Computed values

Formula  Symmetry  Theory  Remark  Result
rhombohedral Ti2NiZnO6  R3, No. 146  PET-OMat-S (machine-learned potential)  without LO-TO splitting  highest zone-center phonon 676 cm⁻¹
SnGe2Te3  P3m1  PBEsol  -  formation energy -0.15 eV per atom